Compound & System & Theory & Remark & Result \\
\hline
aqueous [Sc(OH)$_3$(H$_2$O)$_3$] complex & distorted octahedral, singlet & ωB97M-V/SMD//B3LYP-D4 with no outer waters & - & Wiberg bond order of the Sc–hydroxide bond 0.71; Wiberg bond index for Sc–O(aqua) 0.25 \\
[Sc(OH)$_2$(H$_2$O)$_4$]⁺(aq) & octahedral, singlet & ωB97M-V/SMD//B3LYP-D4 with no outer waters & a structure keeps a stray imaginary mode & Wiberg bond order of the Sc–hydroxide bond 0.81; minimum scandium–water Wiberg bond index 0.27; greatest Sc–O$_w$ Wiberg index among the water ligands 0.32 \\